* amorphous In-Zn-O with In:Zn = 5:1, In atom (with a share of the trapped electrons; neighbours O at 2.06, 2.15, 2.18 and 2.27 Å; nearest metal In at 2.82 Å; 2.25 Å from the defect) at an O vacancy holding one H (charge -1; as H on metal; the missing O was bonded to 3 In; nearest metals In at 1.7 Å, In at 2.0 Å, In at 2.3 Å, In at 2.9 Å and Zn at 3.4 Å): DFT (r2SCAN) (remark: such values missed their lab check, which had only other elements; a learned potential made the glass; the structure isn't a minimum in HSE06; it may ionize in a larger cell; metals trap two of the electrons, and in HSE06 such forms are almost never as stable as charge +1) ¹¹⁵In quadrupole coupling C_Q (eQV_zz/h) -266 MHz, electric-field-gradient (EFG) asymmetry η 0.70
* non-crystalline In2O3, In atom (with a share of the trapped electrons; neighbours O at 2.07, 2.15 and 2.27 Å; nearest metal In at 2.75 Å; 3.99 Å from the defect) at interstitial H (charge -1; as a hydroxyl; nearest metals In at 2.6 Å, In at 2.7 Å, In at 2.7 Å, In at 2.9 Å and In at 2.9 Å): DFT (r2SCAN) (remark: such values missed their lab check, which had only other elements; a learned potential made the glass; metals trap two of the electrons, and in HSE06 such forms are almost never as stable as charge +1; includes a lasting rearrangement of the glass) ¹¹⁵In quadrupole coupling C_Q (eQV_zz/h) 332 MHz, electric-field-gradient (EFG) asymmetry η 0.45
* amorphous In-Ga-O with In:Ga = 2:1, In atom (bonded to 5 O; 2.92 Å from the defect) at an O vacancy holding one H (charge +1; as H on metal; the missing O was bonded to 1 In and 2 Ga; nearest metals Ga at 1.9 Å, Ga at 2.5 Å, In at 2.6 Å, In at 2.9 Å and Ga at 3.6 Å): HSE06 on r2SCAN geometries (remark: such values missed their lab check, which had only other elements; a learned potential made the glass; the sign means little, as η is near 1) ¹¹⁵In quadrupole coupling C_Q (eQV_zz/h) 247 MHz
* amorphous In-Zn oxide (In:Zn = 2:1), In atom (bonded to 6 O at 2.15 to 2.30 Å), defect-free, quenched sample 5: r2SCAN with semicore states (remark: such values missed their lab check, which had only other elements; a learned potential made the glass) ¹¹⁵In quadrupole coupling C_Q (eQV_zz/h) 110 MHz
* a-InGaZnO (In:Ga:Zn = 3:2:1), In atom (bonded to 6 O; 3.66 Å from the defect) at interstitial H (charge +1; as a hydroxyl; nearest metals Ga at 2.4 Å, In at 2.6 Å, Ga at 2.7 Å, Ga at 2.7 Å and In at 3.2 Å): LAK on r2SCAN geometries (remark: such values missed their lab check, which had only other elements; a learned potential made the glass) ¹¹⁵In quadrupole coupling C_Q (eQV_zz/h) -165 MHz
* a-InGaZnO (In:Ga:Zn = 10:1:1), In atom (bonded to 6 O; to 5 O without the defect; 3.04 Å from the defect) at an O vacancy with one H 3.1 Å away (charge -1; as H on metal; the missing O was bonded to 4 In; the metals nearest to the vacant site are In at 1.7 Å, In at 1.9 Å, In at 2.2 Å, In at 3.1 Å and In at 3.7 Å): HSE06 on r2SCAN geometries (remark: such values missed their lab check, which had only other elements; a learned potential made the glass; it may ionize in a larger cell; metals trap two of the electrons, and in HSE06 such forms are almost never as stable as charge +1) ¹¹⁵In quadrupole coupling C_Q (eQV_zz/h) -288 MHz
* amorphous In-Ga-Zn oxide (In:Ga:Zn = 2:1:3), In atom (bonded to 6 O at 2.10 to 2.39 Å), defect-free, quenched sample 3: LAK on r2SCAN geometries (remark: such values missed their lab check, which had only other elements; a learned potential made the glass) ¹¹⁵In quadrupole coupling C_Q (eQV_zz/h) 139 MHz
* a-InGaZnO (In:Ga:Zn = 4:1:1), In atom (bonded to 6 O at 2.07 to 2.41 Å), defect-free, quenched sample 6: LAK on r2SCAN geometries (remark: such values missed their lab check, which had only other elements; a learned potential made the glass; the sign means little, as η is near 1) ¹¹⁵In quadrupole coupling C_Q (eQV_zz/h) -254 MHz
* a-InGaZnO (In:Ga:Zn = 2:1:2), In atom (bonded to 6 O; 3.58 Å from the defect) at interstitial H (charge -1; as a hydroxyl; nearest metals In at 2.6 Å, In at 2.6 Å, Zn at 2.8 Å, In at 2.9 Å and Zn at 3.1 Å): DFT (r2SCAN) (remark: such values missed their lab check, which had only other elements; a learned potential made the glass; it may ionize in a larger cell; metals trap two of the electrons, and in HSE06 such forms are almost never as stable as charge +1) ¹¹⁵In quadrupole coupling C_Q (eQV_zz/h) 131 MHz, electric-field-gradient (EFG) asymmetry η 0.12
* amorphous In-Ga-O with In:Ga = 3:1, In atom (bonded to 7 O; to 6 O without the defect; 3.43 Å from the defect) at interstitial H (charge -1; as a hydroxyl; nearest metals Ga at 2.3 Å, In at 2.6 Å, In at 2.8 Å, Ga at 3.0 Å and In at 3.3 Å): DFT (r2SCAN) (remark: such values missed their lab check, which had only other elements; a learned potential made the glass; the structure isn't a minimum in HSE06; it may ionize in a larger cell; metals trap two of the electrons, and in HSE06 such forms are almost never as stable as charge +1; includes a lasting rearrangement of the glass) ¹¹⁵In quadrupole coupling C_Q (eQV_zz/h) -293 MHz, electric-field-gradient (EFG) asymmetry η 0.25
* a-InGaZnO (In:Ga:Zn = 1:2:1), In atom (bonded to 6 O; to 5 O without the defect; 3.60 Å from the defect) at an O vacancy holding one H (charge +1; as H on metal; the missing O was bonded to 1 In and 2 Ga; nearest metals Ga at 1.9 Å, In at 2.1 Å, Ga at 2.4 Å, Zn at 2.8 Å and In at 3.6 Å): HSE06 on r2SCAN geometries (remark: such values missed their lab check, which had only other elements; a learned potential made the glass) ¹¹⁵In quadrupole coupling C_Q (eQV_zz/h) 358 MHz